{"compound": "Ti adatom on a freestanding InSe monolayer", "method": "dielectric-dependent range-separated hybrid r2SCAN", "remark": "such values missed their lab check", "transition level ε(−/0) measured from the VBM [eV]": 2.70, "transition level ε(−/0) measured down from the CBM [eV]": 0.48, "vacuum-aligned ε(0/-1) [eV]": -4.25}
{"compound": "monoclinic HfO2", "space_group": "P21/c", "system": "Ni on Hf's site, net spin 1 μB at charge -1 and 2 μB at charge -2", "method": "r2SCAN", "remark": "the spin is unsure; this method missed its lab check", "transition level ε(2−/−) measured from the VBM [eV]": 1.20, "transition level ε(2−/−) measured down from the CBM [eV]": 3.38}
{"compound": "Bi interstitial in a-Si3N4", "system": "mean over cells' lowest sites", "method": "r2SCAN", "remark": "not checked against measurements; a learned potential made the glass; the guest binds to a flaw of the glass in some cells", "transition level ε(2+/3+) measured from the VBM [eV]": 0.92, "transition level ε(+/2+) measured from the VBM [eV]": 1.11, "transition level ε(−/+) measured from the VBM [eV]": 1.94}
{"compound": "wurtzite CdS", "system": "interstitial Fe (Fe_i)", "method": "DD-RSH-CAM", "remark": "a lower state may be missing; less sure for a partly filled d or f shell; a charge may not be stable; the guest may have taken a host atom's site; this method missed its lab check", "transition level ε(2+/3+) measured from the VBM [eV]": 0.20, "transition level ε(2+/3+) measured down from the CBM [eV]": 2.61}
{"compound": "4H-SiC", "space_group": "P63mc", "system": "Bi incorporated on the C sublattice (Bi_C), on the 2b site with 4 Si neighbours at a mean 1.88 Å", "method": "HSE06", "remark": "a less sure level; may be too deep; spin-orbit coupling matters here, and is left out; the host's gap may be too narrow; this method missed its lab check", "transition level ε(0/+) measured from the VBM [eV]": 2.89, "transition level ε(0/+) measured down from the CBM [eV]": 0.25}
{"compound": "zinc blende SiGe", "system": "Si vacancy defect (Vac_Si), an ordered alloy, net spin 3 μB at charge -1 and 2 μB at charge -2", "method": "HSE06", "remark": "the spin is unsure", "transition level ε(2−/−) measured from the VBM [eV]": 0.84, "transition level ε(2−/−) measured down from the CBM [eV]": 0.25}
{"compound": "zinc-blende BP", "space_group": "F-43m", "system": "Mo on B's site", "method": "G₀W₀@r2SCAN + r2SCAN relaxation energies", "remark": "less sure for a partly filled d or f shell; not converged with the cell's size; not checked against measurements", "transition level ε(−/0) measured from the VBM [eV]": 1.61}
{"compound": "bixbyite In2O3", "space_group": "Ia-3", "system": "Li on In's site, on the In site with 6 O neighbours at a mean 2.19 Å, net spin 1 μB at charge -1 and 0 μB at charge -2", "method": "r2SCAN", "remark": "one charge is never the lowest (negative U); this method missed its lab check", "transition level ε(2−/−) measured from the VBM [eV]": 0.77, "transition level ε(2−/−) measured down from the CBM [eV]": 0.90}
{"compound": "an extra Ir atom in amorphous Si3N4", "system": "mean over cells' lowest sites", "method": "r2SCAN+rVV10 on r2SCAN geometries", "remark": "not checked against measurements; a learned potential made the glass; the guest binds to a flaw of the glass in some cells", "transition level ε(+/2+) measured from the VBM [eV]": 0.17, "transition level ε(−/+) measured from the VBM [eV]": 1.18}
{"compound": "substitutional Zr on the W site in freestanding 2H-WS2 monolayer", "method": "r2SCAN+rVV10 + spin-orbit coupling", "remark": "such values missed their lab check", "transition level ε(−/0) measured from the VBM [eV]": 0.47, "transition level ε(−/0) measured down from the CBM [eV]": 1.24, "vacuum-aligned ε(0/-1) [eV]": -5.25, "transition level ε(2−/−) measured from the VBM [eV]": 1.54, "transition level ε(2−/−) measured down from the CBM [eV]": 0.17, "vacuum-aligned ε(-1/-2) [eV]": -4.18}
{"compound": "one N atom replacing one O atom in amorphous In-Ga-Zn oxide (In:Ga:Zn atomic ratio 2:2:1)", "system": "at an O site originally bonded to In at 2.04 Å, In at 2.06 Å, In at 2.07 Å", "method": "HSE06", "remark": "a learned potential made the glass; not checked against measurements, and a related check on crystals missed; one site in one model", "transition level ε(−/+) measured from the VBM [eV]": 1.31}
{"compound": "an adatom of H on free-standing monolayer 1T-HfSe2", "method": "r2SCAN+rVV10 + spin-orbit coupling", "remark": "depends on the cell's size; the same atoms are lower as another defect; one charge is never the lowest in HSE06 (negative U); such values missed their lab check", "transition level ε(−/0) measured from the VBM [eV]": 0.68, "transition level ε(−/0) measured down from the CBM [eV]": 0.10, "vacuum-aligned ε(0/-1) [eV]": -5.04}
{"compound": "c-BN", "system": "vanadium incorporated on the B sublattice, in its lowest form at each charge", "method": "DD-r2SCAN", "remark": "not checked against measurements", "transition level ε(0/+) measured from the VBM [eV]": 2.16, "pressure coefficient of ε(+1/0) − EV [meV/GPa]": 5, "pressure derivative of the (+1/0) level depth below the conduction-band minimum [meV/GPa]": -1}
{"compound": "Nb on Se's site in free-standing monolayer 2H-WSe2", "method": "rev-vdW-DF2", "remark": "such values missed their lab check", "transition level ε(0/+) measured from the VBM [eV]": 0.66, "transition level ε(0/+) measured down from the CBM [eV]": 0.94, "vacuum-aligned ε(+1/0) [eV]": -4.65, "transition level ε(−/0) measured from the VBM [eV]": 1.64, "transition level ε(−/0) measured down from the CBM [eV]": -0.04, "vacuum-aligned ε(0/-1) [eV]": -3.67}
{"compound": "monoclinic ZrHfO4", "space_group": "Pc", "system": "W incorporated on the Hf sublattice (W_Hf), net spin 2 μB at charge -2 and 1 μB at charge -3", "method": "HSE06", "remark": "one charge is never the lowest (negative U)", "transition level ε(3−/2−) measured from the VBM [eV]": 5.01, "transition level ε(3−/2−) measured down from the CBM [eV]": 0.61}
{"compound": "O_i defect in amorphous In-Zn oxide, cation ratio In:Zn = 2:1", "system": "at a site where it rests at charge 0 as a peroxide ion, with O bonded to Zn at 2.03 Å, In at 2.18 Å, Zn at 2.44 Å, and O bonded to Zn at 2.09 Å, In at 2.28 Å, In at 2.56 Å", "method": "HSE06", "remark": "a learned potential made the glass; not checked against measurements, and a related check on crystals missed; one site in one model", "transition level ε(2−/0) measured from the VBM [eV]": 1.64}
{"compound": "N_Se defect in a free-standing GaSe monolayer", "method": "HSE06", "remark": "such values missed their lab check", "transition level ε(−/0) measured from the VBM [eV]": 1.16, "transition level ε(−/0) measured down from the CBM [eV]": 1.68, "vacuum-aligned ε(0/-1) [eV]": -5.15}
{"compound": "diamond (C)", "system": "complex formed by interstitial H and a substitutional Al dopant (H_i–Al_C), in its lowest form at each charge", "method": "r2SCAN", "remark": "the pair may not be bound", "transition level ε(2−/−) measured from the VBM [eV]": 4.35, "pressure coefficient of ε(-1/-2) − EV [meV/GPa]": 4, "pressure derivative of the (-1/-2) level depth below the conduction-band minimum [meV/GPa]": 1}
{"compound": "zinc blende GaP", "space_group": "F-43m", "system": "Sn incorporated on the P sublattice (Sn_P)", "measured": "GaP (F-43m): defect level below the conduction band 0.072 eV (for Sn, donor); GaP (zincblende, F-43m): defect level below the conduction band 65 meV (for Sn, donor)", "method": "DD-RSH-CAM", "remark": "this method missed its lab check", "transition level ε(0/+) measured from the VBM [eV]": 0.37, "transition level ε(0/+) measured down from the CBM [eV]": 1.95, "transition level ε(−/0) measured from the VBM [eV]": 0.81, "transition level ε(−/0) measured down from the CBM [eV]": 1.50}
{"compound": "O-site N dopant in low-density a-InGaZnO4 (5.53 g/cc)", "system": "at an O site originally bonded to Zn at 1.82 Å, Ga at 1.90 Å, In at 2.21 Å, In at 2.49 Å", "method": "r2SCAN", "remark": "a learned potential made the glass; not checked against measurements, and a related check on crystals missed; one site in one model", "transition level ε(−/+) measured from the VBM [eV]": 0.02}
{"compound": "Si-I", "system": "interstitial Al (Al_i), net spin 1 μB at charge +2 and 0 μB at charge +1", "measured": "Si (Fd-3m): defect level above the valence band 0.17 eV (for Al, interstitial Al, double donor, second donor level (+/++)), defect level above the valence band 0.17 eV (for Al, interstitial Al, tetrahedral site, double donor (+/++), approximate, DLTS and EPR)", "method": "HISS", "remark": "this method missed its lab check", "transition level ε(+/2+) measured from the VBM [eV]": 0.41, "transition level ε(+/2+) measured down from the CBM [eV]": 1.01}
{"compound": "β-Si3N4", "system": "complex formed by interstitial H and B incorporated on the Si sublattice (H_i–B_Si), in its lowest form at each charge", "method": "DD-r2SCAN", "remark": "the pair may not be bound; not checked against measurements", "transition level ε(2−/0) measured from the VBM [eV]": 4.66, "pressure coefficient of ε(0/-2) − EV [meV/GPa]": 3, "pressure derivative of the (0/-2) level depth below the conduction-band minimum [meV/GPa]": 11}
{"compound": "monoclinic Al3YN4", "space_group": "Cm", "system": "La incorporated on the Y sublattice (La_Y), an ordered alloy", "method": "DD-RSH-CAM", "remark": "less sure for a partly filled d or f shell", "transition level ε(0/+) measured from the VBM [eV]": 1.00, "transition level ε(0/+) measured down from the CBM [eV]": 3.27}
{"compound": "H_i (intralayer) in free-standing monolayer 1T-ZrS2", "method": "HSE06", "remark": "the same atoms are lower as another defect; such values missed their lab check", "transition level ε(−/+) measured from the VBM [eV]": 1.35, "transition level ε(−/+) measured down from the CBM [eV]": 0.71, "vacuum-aligned ε(+1/-1) [eV]": -5.76}
{"compound": "wurtzite InN", "space_group": "P63mc", "system": "Mo incorporated on the In sublattice (Mo_In)", "method": "DD-RSH-CAM + a hydrogenic model with r2SCAN's band mass", "remark": "an unsure finite-size correction; less sure for a partly filled d or f shell; this method missed its lab check", "transition level ε(2+/3+) measured from the VBM [eV]": 0.63, "transition level ε(2+/3+) measured down from the CBM [eV]": 0.05, "transition level ε(+/2+) measured from the VBM [eV]": 0.66, "transition level ε(+/2+) measured down from the CBM [eV]": 0.02, "transition level ε(0/+) measured from the VBM [eV]": 0.68, "transition level ε(0/+) measured down from the CBM [eV]": 0.00}
{"compound": "alpha-Al2O3", "system": "S incorporated on the O sublattice (S_O), net spin 0 μB at charge +2 and 1 μB at charge +1", "method": "r2SCAN", "remark": "one charge is never the lowest (negative U); this method missed its lab check", "transition level ε(+/2+) measured from the VBM [eV]": 0.82, "transition level ε(+/2+) measured down from the CBM [eV]": 6.33}
{"compound": "polar orthorhombic ZrO2", "system": "As incorporated on the Zr sublattice (As_Zr)", "method": "G₀W₀@r2SCAN + r2SCAN relaxation energies", "remark": "the host's gap may be too narrow; not converged with the cell's size; not checked against measurements", "transition level ε(−/+) measured from the VBM [eV]": 2.53}
{"compound": "S_Mo in free-standing monolayer 2H-MoS2 under 4% biaxial tensile strain", "method": "rev-vdW-DF2", "remark": "such values missed their lab check", "transition level ε(0/+) measured from the VBM [eV]": -0.42, "transition level ε(0/+) measured down from the CBM [eV]": 1.32, "vacuum-aligned ε(+1/0) [eV]": -6.36, "transition level ε(−/0) measured from the VBM [eV]": 1.04, "transition level ε(−/0) measured down from the CBM [eV]": -0.14, "vacuum-aligned ε(0/-1) [eV]": -4.90}
{"compound": "β-Ga2O3", "space_group": "C2/m", "system": "Tc on Ga's site, in its lowest form at each charge", "method": "DD-r2SCAN", "remark": "not checked against measurements", "transition level ε(+/2+) measured from the VBM [eV]": 1.23, "pressure coefficient of ε(+2/+1) − EV [meV/GPa]": 3, "pressure derivative of the (+2/+1) level depth below the conduction-band minimum [meV/GPa]": 42}
{"compound": "wurtzite GaN", "space_group": "P63mc", "system": "W incorporated on the Ga sublattice (W_Ga)", "method": "r2SCAN with HSE06 band edges", "remark": "spin-orbit coupling matters here, and is left out; less sure for a partly filled d or f shell; the host's gap may be too narrow", "transition level ε(+/2+) measured from the VBM [eV]": 1.93, "transition level ε(+/2+) measured down from the CBM [eV]": 1.28}
{"compound": "Nb on Mo's site beside an adatom of H in free-standing monolayer 2H-MoTe2", "method": "HSE06", "remark": "the same atoms are lower as another defect; such values missed their lab check", "transition level ε(0/+) measured from the VBM [eV]": -0.14, "transition level ε(0/+) measured down from the CBM [eV]": 1.71, "vacuum-aligned ε(+1/0) [eV]": -5.35}
{"compound": "cubic Y2O3", "space_group": "Ia-3", "system": "vacancy of O, net spin 1 μB at charge +1 and 0 μB at charge 0", "method": "HSE06", "transition level ε(0/+) measured from the VBM [eV]": 4.18, "transition level ε(0/+) measured down from the CBM [eV]": 1.48}